First-principles data

r2SCAN run on tetragonal Sn2ZnY in No. 123 finished: density of states at the Fermi level = 0.47 per eV per atom
r2SCAN run on hexagonal GaCuRhMg3Y3 in No. 174 finished: density of states at the Fermi level = 0.73 per eV per atom
r2SCAN run on La3Zn in P4/mmm finished: density of states at the Fermi level = 0.78 per eV per atom
r2SCAN run on tetragonal Mn3V2Zr in No. 123 finished: density of states at the Fermi level = 0.58 per eV per atom